DFT results

We ran r2SCAN+rVV10//rev-vdW-DF2 on the reaction Si3H8* → SiH3SiH2* + SiH3* on Si-terminated PtSi(011) (axes b < a < c) precovered with 3.8 CH3 per nm² (1.58 nm² cell) (remark: not checked against measurements) and found that its reaction energy relative to isolated adsorbed species, without coadsorbate interactions is -1.74 eV. We ran rev-vdW-DF2 on the reaction CF3C(O)2CHC(CF3)O* → CF3C(O)2CC(CF3)O* + H* on Ir(100) (remark: not checked against measurements) and found that its reaction energy relative to isolated adsorbed species, without coadsorbate interactions is -0.19 eV. We ran optB88-vdW//rev-vdW-DF2 on the reaction HCOOH* → CHOH* + O* on Rh(211) precovered with 1.7 (EtCp) per nm² (1.78 nm² cell) (remark: not checked against measurements) and found that its reaction energy relative to isolated adsorbed species, without coadsorbate interactions is -0.34 eV. We ran rev-vdW-DF2//r2SCAN+rVV10 on the etch step (*N)2(*NH)Si(NH2) + HF(g) → (*N)(*NH)SiF(NH2) + *NH (HF breaking the Si-N back bond (to *N), with a neighbouring group of the surface as the proton's relay) on amorphous Si3N4 slab bearing 4.3 NH2 and 4.3 NH per square nanometer of surface (at the Si that starts bonded to N at 1.71, N at 1.71, N at 1.81 and N at 1.85 Å, whose 1.85 Å bond breaks, 1.16 nm² cell) (remark: not checked against measurements; one patch of a glass that a learned potential made; one site of one small amorphous model; the surface is metastable, as it has a lower form) and found that its ΔE_rxn (separated reactants → product, best site found) is -1.97 eV. We ran HSE06-D3(BJ)//r2SCAN+rVV10 on the reaction O-H* + TiCl4 → O-TiCl3* + HCl (first ligand exchange) on monoclinic ZrO2(-111) hydroxylated to 2.3 terminal OH/nm² and 2.3 bridging OH/nm², with 2.3 H2O/nm² (1.33 nm² cell) (remark: not checked against measurements; other bonds change too) and found that its E(separated products) − E(separated reactants) is -1.60 eV, its reaction energy from isolated reactants to adsorbed products (before desorption) is -2.11 eV and its E_des of the gas-phase product is 0.51 eV. We ran rev-vdW-DF2 on the reaction H2* → 2 H* on Al-terminated NiAl(100) (remark: not checked against measurements) and found that its reaction energy relative to isolated adsorbed species, without coadsorbate interactions is -1.00 eV. When the elementary step CH3C(O)CHCCH2* → CH3CCHCCH2* + O* on the Al/Cu-terminated η2-CuAl(001) surface, with cell axes ordered b < c < a is calculated with RPBE//rev-vdW-DF2 (remark: not checked against measurements), the reaction energy relative to isolated adsorbed species, without coadsorbate interactions is -0.33 eV. We ran r2SCAN+rVV10//rev-vdW-DF2 on the reaction MoCp(CO)(NO)* → Mo(CO)(NO)* + (Cp)* on Mo(111) (remark: this method puts whole depositions too far uphill) and found that its reaction energy relative to isolated adsorbed species, without coadsorbate interactions is -0.09 eV.